Calculated properties

| Formula | Space group | System | Method | Remark | Volume [Å³ per atom] |
|---|---|---|---|---|---|
| La8P4Se2S | C2/m, #12 | -1.6% [010] uniaxial strain | r2SCAN | - | 28.9 |
| ordered PbS0.2Te0.8 | R-3m, #166 | ε_biax = +2.25% in the (11-20) plane | PBEsol | - | 32.6 |
| CdRhCl6 (cadmium rhodium chloride) | R-3, #148 | - | PBEsol | - | 21.7 |
| intermetallic TiIr2 | Fd-3m, #227 | - | PBEsol | - | 15.5 |
| RuF2I2 | Cmmm | - | rVV10 | not the ground state | 21.4 |
| Sr2IrPtGa4 | Amm2 | -1.5% biaxial strain in the (001) plane | PET-MAD-S 1.6 (machine-learned potential) | - | 21.3 |
| Ba4Co4SiGe3 | I4mm, #107 | - | N12 | - | 25.6 |
| Pb6SnSSe6 | R3m, #160 | - | r2SCAN | - | 28.7 |